When V_O near the interface of amorphous HfO2 deposited on monolayer WSe2 (distance to interface 2 = 6.3 Å, in a-HfO2, Hf coordination number 3) is calculated with HISS (remark: one site in one model; shallow levels aren't counted; the defect moves or rebonds away from this site; a lower structure may be missing), the equilibrium defect charge for any Fermi-level position within the band gap of monolayer WSe2 is 2 e.